- thermal ALD of Ni on Ni(111) from Ni(EtCp)2, then O3, then H2, doses: 10 Pa for 2 s then 100 Pa for 10 s then 100 Pa for 10 s, with 5 s purges: a mean-field microkinetic model on optB88-vdW//rev-vdW-DF2 (worse than guessing on published processes) (remark: this model missed its lab check; the model has no sink for the precursor's carbon, so any that stays limits growth; no growth of Ni, with solid C favoured; that may be false, as this functional puts deposition too far uphill; not yet steady) net Ni loading per cycle at T = 100 °C 0.068 atoms/nm²